[DFT-r2SCAN] cubic MnCu₇ [Fm3̄m, no. 225]: largest atomic moment = 3.89 μB, magnetisation = 0.00 T, size of the spin polarisation at Fermi level = 0.00 %, lead of parallel spins over the best other order = -39 meV per magnetic atom
[DFT-PBEsol] orthorhombic Lu₂O₂Te [Amm2, no. 38]: volume = 19 Å³ per atom
[DFT-r2SCAN] orthorhombic Sc₂Zr₂GeSi₂Se [Cmcm, no. 63]: elongation of the equilibrium shape = 1.01, flatness of the equilibrium shape = 3.48, share of the equilibrium shape on its main form of face = 61 %, formation energy of a 5 nm particle = -1.027 eV per atom
[DFT-r2SCAN] La2SiO5 [P21/c]: formation energy = -3.6 eV per atom
[r²SCAN+rVV10] hexagonal BiSc₈Te₇ [P6̄m2, no. 187], nonmagnetic calculation: theoretical band gap = 0.0 eV
[DFT-r2SCAN] monoclinic La₂Ta₂O₇Cl₂(100) [C2/m, no. 12]: semilocal ionisation energy = 8.04 eV, semilocal electron affinity = 4.49 eV
[r²SCAN+U+rVV10] triclinic Ni₄MnRe₂As₄TeO₂₆ [P1̄, no. 2]: volume = 11 Å³ per atom
[DFT-PBEsol] rhombohedral Li₂Hf₃N₄ [R3̄m, no. 166]: volume = 10 Å³ per atom
[DFT-r2SCAN] orthorhombic Ag₈PbMg₁₆CdGa₆S₃₂(110) [P222, no. 16] (remark: may be polar): surface energy = 0.6 J/m²
[DFT-r2SCAN] cubic Ni₂AlO₄ [Fd3̄m, no. 227] (remark: the magnetic order is undecided): magnetic moment = 0.4 μB per atom
[DFT-r2SCAN] monoclinic La₂₃PdO₂₄(O₂)₁₂(010) [Pm, no. 6] (remark: perhaps lowered by a distortion): surface energy = 0.9 J/m²
[DFT-r2SCAN] orthorhombic AgNb₂Se₄(001) [Cmce, no. 64]: work function = 3.9 eV
[r²SCAN+rVV10] triclinic ZnNiIn₄Al₄F₃₀ [P1̄, no. 2]: bulk modulus = 43 GPa
[r²SCAN+U+rVV10] CuTcO4 [P63mc], (11-20) surface: ionization energy = 7.4 eV
[the study of a defect (r²SCAN+rVV10, against HSE06's band edges)] monoclinic GeSi₁₄C₁₅ [Cm, no. 8], substitutional B impurity at the C site: defect's formation energy in mid-gap, under the growth that favours it = 1.90 eV
[DFT (LDA)] tetragonal Mo₂FeB₂ [P4/mbm, no. 127]: shear modulus = 183 GPa, Young's modulus = 465 GPa
[DFT-r2SCAN] trigonal Mo₆Cd₇C₄O₄ [P3̄m1, no. 164]: magnetic moment = 0.0 μB per atom
[DFT-r2SCAN] orthorhombic NiRu(012) [Pmmn, no. 59]: surface energy = 2.5 J/m²
[DFT-r2SCAN] orthorhombic MnCo₃B₂(111) [Fmm2, no. 42]: surface energy = 2.6 J/m²
[DFT-r2SCAN] Ti2TaSn2C2 [P-3m1]: formation energy = -0.6 eV per atom
[DFT-HSE06] monoclinic KC₃ON₄H [C2/c, no. 15]: theoretical band gap = 3.8 eV
[DFT-r2SCAN] trigonal LiAlSn₂F₁₂ [P3̄1c, no. 163]: formation energy = -3.0 eV per atom
[r²SCAN+rVV10] orthorhombic Cs₁₀Mg₇Zn₃As₁₀ [Pmm2, no. 25]: volume = 33 Å³ per atom
[r²SCAN+D4] hexagonal LaSiC₆ [P6/mmm, no. 191]: mean surface energy of the equilibrium shape = 0.54 J/m², share of the equilibrium shape on its main form of face = 84 %, flatness of the equilibrium shape = 11.24, elongation of the equilibrium shape = 1, sphericity of the equilibrium shape = 0.42
[HSE06+D3] orthorhombic CsLiZnAl₂Te₅ [P222₁, no. 17]: magnetic moment = 0.0 μB per atom
[r²SCAN+U] double perovskite La₂MnTiO₆: magnetic moment = 0.0 μB per atom
[a learned potential, on slabs that it relaxed and DFT didn't] rhombohedral Na₂SiB₃ [R3̄m, no. 166]: mean surface energy of the equilibrium shape, from slabs that a learned potential relaxed and DFT didn't = 0.68 J/m², share of the equilibrium shape on its main form of face, from slabs that a learned potential relaxed and DFT didn't = 64 %, flatness of the equilibrium shape, from slabs that a learned potential relaxed and DFT didn't = 3.45, elongation of the equilibrium shape, from slabs that a learned potential relaxed and DFT didn't = 1, sphericity of the equilibrium shape, from slabs that a learned potential relaxed and DFT didn't = 0.71
[r²SCAN+rVV10] triclinic Hg₃V₂O₆ [P1̄, no. 2]: density = 8.05 g/cm³, cohesive energy = 4.39 eV/atom
[r²SCAN+U+rVV10] triclinic VO[BO₂F(OH)] [P1̄, no. 2]: bulk modulus = 28 GPa
[r²SCAN+rVV10] monoclinic LiCa₄GaAs₂Te₃ [P2/m, no. 10]: shear modulus = 31 GPa, Young's modulus = 76 GPa
[r²SCAN+rVV10] RbNb16Si4Te16 [P4/m]: formation energy = -0.7 eV per atom
[DFT-r2SCAN] FeGaBSe4 [I-4]: largest atomic moment = 3.33 μB, magnetisation = 0.00 T, lead of parallel spins over the best other order = -11 meV per magnetic atom